First-principles data

PBEsol run on Lu2Ni4InSi3 (#115) finished: formation energy = -0.71 eV per atom